First-principles data

Task: estimate the DFT (r2SCAN) result for orthorhombic Na₂AgAsO₄ in #31.
Answer: enthalpy of formation -1.49 eV/atom

Q: What does r2SCAN+rVV10 give for orthorhombic RbK₂Sn₂Br₇ in #44?
A: The enthalpy of formation is -1.37 eV/atom.

Q: What does DFT (r2SCAN) give for tetragonal Ba₂Au₃GaGe₄ in #115?
A: The enthalpy of formation is -0.52 eV/atom.

Q: What does r2SCAN+rVV10 give for orthorhombic K₂Ge₃As₃ in #58?
A: The enthalpy of formation is -0.39 eV/atom.